Computed values

Formula  Symmetry  System  Theory  Remark  Result
Sc₂SnN  No. 166  -  DFT (PBEsol)  -  K0 116 GPa
NaAg₃S₂  No. 227  -  HSE06 hybrid DFT  -  calculated largest eigenvalue gap in the neighborhood of the Fermi level 1.820 eV; calculated highest occupied to lowest unoccupied eigenvalue gap 1.820 eV
OsRuRh₈  No. 10  -  r2SCAN meta-GGA  -  K0 300 GPa
In₅GaN₆  No. 146  P on the N site (P_N) (site 4 of 4), 1/12 substitution  M05  -  calculated largest eigenvalue gap in the neighborhood of the Fermi level 1.433 eV; calculated highest occupied to lowest unoccupied eigenvalue gap 1.433 eV
Ti₂FeAl₃  No. 194  -  DFT-LDA  -  near-Fermi-level density of states (DOS, window half-width ≈ 0.4 eV) 1.061 states/eV per atom; largest atomic spin magnetic moment 0.000 Bohr magnetons
MgTi₂C  No. 160  (112̄0) surface, 9.2 Å thick  HSE06 hybrid DFT  -  near-Fermi-level density of states (DOS, window half-width ≈ 0.2 eV) 0.489 states/eV per atom
TiSn₂PtS₈  No. 164  Bi on the Sn site (Bi_Sn), 1/6 substitution  HSE06+D3(BJ)  -  calculated largest eigenvalue gap in the neighborhood of the Fermi level 0.429 eV; calculated highest occupied to lowest unoccupied eigenvalue gap 0.000 eV
Ti3NiS6  P-31c  Co substituting for Ni, 1 in 4  DFT-LDA  doubtful: it includes the strain energy of another functional's geometry  substitutional energy -0.22 eV
SnGe₂SiO₈  No. 10  neutral vacancy on the Ge sublattice (V_Ge), 48 atoms per supercell, pure elements as reference  optB88-vdW  doubtful: it includes the strain energy of another functional's geometry  ΔEf 11.43 eV
Ba2IrAgC  P4/mmm  -  r²SCAN+rVV10  -  near-Fermi-level density of states (DOS, window half-width ≈ 0.4 eV) 0.428 states/eV per atom
Sc₄ZrPd₅  No. 123  (101) surface, 9.5 Å thick  rev-vdW-DF2  -  near-Fermi-level density of states (DOS, window half-width ≈ 0.2 eV) 0.789 states/eV per atom
VP₂O₇  No. 1  neutral vanadium-on-P antisite, supercell size: 40 atoms  DFT (PBEsol)  doubtful: it relaxed to a cell whose proportions differ from the given one's by over 8%  total spin moment per cell 4 Bohr magnetons; largest atomic spin magnetic moment 0.721 Bohr magnetons
H₄CuBO₄Cl  No. 85  neutral Cl-on-Cu antisite (Cl_Cu), supercell size: 44 atoms  r²SCAN+D3(BJ)  -  largest atomic spin magnetic moment 0.751 Bohr magnetons
MgHg2SSe2  Cmc21  (110) surface, 12.6 Å film  HSE12  doubtful: it includes the strain energy of another functional's geometry  surface energy γ 0.32 J m⁻²
MgAg₂GeS₄  No. 31  Pb on the Ag site (Pb_Ag), 6.25% Pb doping  HSE06 hybrid DFT  doubtful: the cell may not be fully relaxed  calculated largest eigenvalue gap in the neighborhood of the Fermi level 2.133 eV
Sc₂N  No. 186  (112̄0) surface, 4.8 Å thick  HSE06 hybrid DFT  doubtful: it includes the strain energy of another functional's geometry  surface energy γ 1.74 J m⁻²